First-principles data

reactant complex of the gas-phase reaction Hf(N(CH3)2)3Cp + SiH3NHSiH3 → Hf(N(SiH3)2)(N(CH3)2)2Cp + HN(CH3)2, singlet; second reactant: a molecular model of an imide bridge; surface modeled: silicon nitride / PW6B95-D3(BJ)//ωB97X-D3(BJ) (remark: not checked against measurements) / H − H(separated reactants) at 298 K -34.5 kJ mol⁻¹
reactant complex of the gas-phase reaction HfCpCl3 + C6H5OH → Hf(OC6H5)Cl3 + CpH, singlet; second reactant: a molecular model of a phenolic hydroxyl; surface modeled: an oxidised carbon mask, or a resist / r2SCAN-D4//ωB97X-D3(BJ) (remark: not checked against measurements) / H − H(separated reactants) at 298 K -30.9 kJ mol⁻¹
reactant complex of the gas-phase abstraction Ta((CH3)3CN)(N(CH3)2)3 + H → Ta((CH3)3CN)(CH3NCH2)(N(CH3)2)2 + H2, spin multiplicity 2 / PBE0-D3(BJ)//ωB97X-D3(BJ) (remark: not checked against measurements) / H − H(separated reactants) at 298 K -39.0 kJ mol⁻¹
reactant-side complex along the gas-phase abstraction path from NiCl2 + CH3 to NiCl + CH3Cl, spin multiplicity 2 / r2SCAN-D4//ωB97X-D3(BJ) (remark: not checked against measurements; spin-contaminated) / H − H(separated reactants) at 298 K -133.4 kJ mol⁻¹
the reactant complex of the gas-phase oxidative addition RhCl(PF3) + H2O → RhH(OH)Cl(PF3), triplet / ωB97M-V//ωB97X-D3(BJ) (remark: not checked against measurements) / H − H(separated reactants) at 298 K -60.1 kJ mol⁻¹
reactant complex of the gas-phase oxygen transfer Ru(dmbd)(CO)2 + N2O → RuO(dmbd)(CO)2 + N2, singlet; dmbd: 2,3-dimethylbutadiene / ωB97M-V//ωB97X-D3(BJ) (remark: not checked against measurements) / H − H(separated reactants) at 298 K -56.8 kJ mol⁻¹
the reactant complex of the gas-phase reaction HfCp2Cl2 + Si(OH)2(OSiH3)2 → Hf(OSi(OH)(OSiH3)2)Cp2Cl + HCl, singlet; second reactant: a molecular model of a geminal silanol; surface modeled: silica / PBE0-D3(BJ)//ωB97X-D3(BJ) (remark: not checked against measurements) / H − H(separated reactants) at 298 K -43.0 kJ mol⁻¹
ligand-exchange intermediate for InCl3(g) + BH3(g) → InHCl2(g) + BH2Cl(g), singlet spin state, old bonds retained alongside the new / PW6B95-D3(BJ)//ωB97X-D3(BJ) (remark: not checked against measurements) / H − H(separated reactants) at 298 K -71.3 kJ mol⁻¹
the reactant complex of the gas-phase ligand exchange IrF6 + BH3 → IrHF5 + BH2F, quartet / PBE0-D3(BJ)//ωB97X-D3(BJ) (remark: not checked against measurements; strong spin-orbit coupling is left out) / H − H(separated reactants) at 298 K -81.8 kJ mol⁻¹
ligand-exchange intermediate for MoO2F2(g) + AlCl3(g) → MoO2ClF(g) + AlCl2F(g), singlet spin state, old bonds retained alongside the new / PBE0-D3(BJ)//ωB97X-D3(BJ) (remark: not checked against measurements) / H − H(separated reactants) at 298 K -99.3 kJ mol⁻¹
reactant complex of the gas-phase protolysis Cu(Me-amd) + N2H4 → Cu(NH2NH) + HMe-amd, singlet; HMe-amd: N,N'-dimethylacetamidine, Me-amd: N,N'-dimethylacetamidinate / PBE0-D3(BJ)//ωB97X-D3(BJ) (remark: not checked against measurements) / H − H(separated reactants) at 298 K -134.1 kJ mol⁻¹
pre-reaction complex of the gas-phase oxidative addition RhCl(PF3) + SiH2Cl2 → Rh(SiH2Cl)Cl2(PF3), triplet state / ωB97M-V//ωB97X-D3(BJ) (remark: not checked against measurements) / H − H(separated reactants) at 298 K -55.6 kJ mol⁻¹